ordered Ta<sub>0.5</sub>Nb<sub>0.5</sub>C (P-6, hexagonal), keeping the TaNbN<sub>2</sub> lattice by GGA-PBE → DOS within ~0.4 eV of E<sub>F</sub> 0.577 states/eV per atom
Nb<sub>2</sub>CN (C2/m, monoclinic) by GGA-PBE → DOS within ~0.4 eV of E<sub>F</sub> 0.377 states/eV per atom
TaMo<sub>3</sub>S<sub>5</sub>Te<sub>3</sub> (Pm, monoclinic), -3.6% equibiaxial strain in (001) by r2SCAN+rVV10 → DOS within ~0.4 eV of E<sub>F</sub> 0.252 states/eV per atom
W2GeSi3 (Imma) by SCAN → DOS within ~0.4 eV of E<sub>F</sub> 0.135 states/eV per atom
Co<sub>3</sub>NiSi<sub>8</sub> (C2/m, monoclinic), +0.8% equibiaxial strain in (100) by GGA-PBE → DOS within ~0.4 eV of E<sub>F</sub> 0.283 states/eV per atom, energy relative to the unstrained structure 1.719 meV/atom, avg. in-plane stress (+ = tension) 2.557 GPa
thiospinel CuV<sub>2</sub>S<sub>4</sub> by GGA-PBEsol → DOS within ~0.4 eV of E<sub>F</sub> 0.808 states/eV per atom, spin polarization ratio near the Fermi energy 66.76 %, largest on-site spin moment 1.317 Bohr magnetons
HfNb<sub>2</sub>N<sub>3</sub> (P2/m, monoclinic) by revTPSS → DOS within ~0.4 eV of E<sub>F</sub> 0.406 states/eV per atom
NbTi3O8 (C222), +0.5% biaxial strain in the (001) plane by GGA-PBE (remark: doubtful) → DOS within ~0.4 eV of E<sub>F</sub> 0.351 states/eV per atom, spin polarization ratio near the Fermi energy 24.30 %
TaW<sub>2</sub>Mo<sub>3</sub>N<sub>6</sub> (P3m1, trigonal), -0.75% equibiaxial strain in (11-20) by GGA-PBEsol → DOS within ~0.4 eV of E<sub>F</sub> 0.683 states/eV per atom, energy relative to the unstrained structure 1.709 meV/atom, avg. in-plane stress (+ = tension) -2.999 GPa
TaWS<sub>2</sub>Se<sub>2</sub> (P3m1, trigonal), -0.5% equibiaxial strain in (0001) by r2SCAN+D3(BJ) → DOS within ~0.4 eV of E<sub>F</sub> 0.318 states/eV per atom, energy relative to the unstrained structure 0.908 meV/atom, avg. in-plane stress (+ = tension) -1.331 GPa
SrMg<sub>4</sub>Ti (P-6m2, hexagonal) by DFT-LDA (remark: doubtful) → DOS within ~0.4 eV of E<sub>F</sub> 0.943 states/eV per atom, largest on-site spin moment 0.713 Bohr magnetons
Ag<sub>2</sub>PdSn (P3m1, trigonal), at 8 gigapascals by GGA-PBEsol → DOS within ~0.4 eV of E<sub>F</sub> 0.348 states/eV per atom
FeZn<sub>13</sub> (C2/m, monoclinic), +1.5% equibiaxial strain in (001) by r2SCAN+rVV10 → DOS within ~0.4 eV of E<sub>F</sub> 0.282 states/eV per atom
CaCd<sub>2</sub> (P6/mmm, hexagonal) by optB88-vdW → DOS within ~0.4 eV of E<sub>F</sub> 0.581 states/eV per atom, highest zone-center phonon frequency of the computed cell 179.3 cm-1
CuAl<sub>5</sub> (Pmmn, orthorhombic), at 1.5 gigapascals by DFT-LDA → DOS within ~0.4 eV of E<sub>F</sub> 0.391 states/eV per atom
WCoGe (P-62m, hexagonal), non-spin-polarized by LDA (VWN) → DOS within ~0.4 eV of E<sub>F</sub> 1.143 states/eV per atom